Simulation summary

Compound, Symmetry, Method, Result
Ru3PtAl4 intermetallic, R-3m, DFT-r2SCAN, shortest Ru–Al distance 2.53 Å; shortest Pt–Al distance 2.61 Å
Sr2Pt3CuAl4 intermetallic, P-4m2, DFT-r2SCAN, shortest Cu–Al distance 2.50 Å; shortest Pt–Al distance 2.50 Å; shortest Sr–Pt distance 3.31 Å
CoPt9Cu2, P4/mmm, DFT-r2SCAN, shortest Co–Pt distance 2.73 Å; shortest Pt–Cu distance 2.73 Å; closest Pt–Pt contact distance 2.73 Å
ScPt6In intermetallic, P4/mmm, DFT-r2SCAN, closest Pt–Pt contact distance 2.80 Å; shortest Sc–Pt distance 2.80 Å; shortest Pt–In distance 2.83 Å
Ca4AuSn3 intermetallic, Pmm2, DFT-r2SCAN, shortest Au–Sn distance 2.81 Å; closest Sn–Sn contact distance 2.90 Å; shortest Ca–Au distance 3.07 Å; shortest Ca–Sn distance 3.23 Å
Hf2CoNi, Amm2, DFT-r2SCAN, shortest Co–Ni distance 2.63 Å; shortest Hf–Co distance 2.64 Å
YMg5Pt6, P2/m, DFT-r2SCAN, shortest Mg–Pt distance 2.73 Å; shortest Y–Pt distance 2.84 Å
lanthanum iron ruthenium silicide LaFeRuSi2, I-4m2, DFT-r2SCAN, shortest Fe–Si distance 2.38 Å; shortest Ru–Si distance 2.38 Å; shortest La–Si distance 3.20 Å
Mn15Co4Ga intermetallic, P4/mmm, DFT-r2SCAN, shortest Mn–Co distance 2.56 Å; closest Mn–Mn contact distance 2.57 Å; shortest Mn–Ga distance 2.64 Å
bismuth oxide Bi2O3, P1, DFT-r2SCAN, shortest Bi–O distance 2.08 Å
magnesium iron fluoride MgFeF6, P-1, r²SCAN+U, shortest Fe–F distance 1.80 Å; shortest Mg–F distance 1.92 Å
C14H9MnO7, P-1, r²SCAN+rVV10, shortest H–C distance 1.08 Å; shortest C–O distance 1.14 Å; closest C–C contact distance 1.38 Å; shortest Mn–C distance 1.78 Å